AuO2 [Cmcm] by GGA-PBEsol (remark: doubtful: it includes the strain energy of another functional's geometry) => formation energy 0.21 eV per atom
Na₂TaNbO₆ [R3, rhombohedral], +1.5% biaxial strain in the (0001) plane by PBE0@PBE => calculated smallest direct gap 6.872 eV
Ba₂PCl [R3̄m, rhombohedral], -1.6% uniaxial strain along [11-20] by GGA-PBEsol => energy relative to the unstrained cell 1.278 meV/atom, uniaxial stress, positive in tension -0.720 GPa
orthorhombic tridymite (silicon dioxide) [C222₁, orthorhombic], -2.4% biaxial strain in the (001) plane by non-SCC DFTB (tight binding) => energy relative to the unstrained cell 3.557 meV/atom, mean in-plane stress, positive in tension -1.719 GPa